Computed values

compound  system  method  remark  vacancy-mediated migration barrier into an adjacent Zr vacancy [eV]
Zr-site Pt in amorphous Zr41Si11N48  arithmetic mean over sites  r2SCAN meta-GGA  not checked against measurements; a learned potential made the glass; some hops don't start from their lowest state; sites were chosen for an easy hop of the host's atom  0.63